Crystal & Case & Method & Remark & log10 of the elementary-step rate per free surface site in s⁻¹ from the gas at p = 1 Torr and T = 25 °C & log10 of the elementary-step rate per free surface site in s⁻¹ from the gas at p = 1 Torr and T = 250 °C & log10 of the elementary-step rate per free surface site in s⁻¹ from the gas at p = 1 Torr and T = 600 °C \\
\hline
hydrogen-terminated silicon (110) with one Si-H bond per top-layer atom & etch step (*Si)(*SiH)SiF2 + HF(g) → (*Si)SiF3 + *SiH2 (HF breaking the Si-Si chain bond; once the site has reacted with 1 HF), 1.25 nm² surface cell & transition-state theory on RPBE//r²SCAN+rVV10 & r2SCAN+rVV10 missed its lab check on barriers & -18.4 & -9.4 & -4.5 \\